DFT results

RbNaZnS₂ (space group #15), sheared by +1.8% between the [010] and [100] axes by DFT (PBEsol) → lowest optical phonon at the zone centre (negative if imaginary) 41.85 cm⁻¹, mean electronic relative permittivity 4.116, long-wavelength refractive index (mean over directions) 2.029
PtNO2F6 (space group Cmmm), at 6 GPa by r2SCAN meta-GGA → magnetic moment 0.10 μB/atom